Compound  Space group  Functional  Remark  Formation energy [eV/atom]  measured
AlB2-type ScB2  P6/mmm  DFT-r2SCAN  -  -0.92  formation enthalpy -63.3 kcal/mol (298 K)
CaZrPt2  P4/mmm, tetragonal  MS0  -  -1.00  -
Cs2Mg2SbBi  P4mm, tetragonal  PET-OMat-S (machine-learned potential)  -  -0.53  -
TaNiP  P-6m2, hexagonal  DFT-HSE06  doubtful: it includes the strain energy of another functional's geometry  -0.82  -